- GaTiSbO6 [P-31c, no. 163]: r2SCAN+rVV10 volume 10.3 Å³ per atom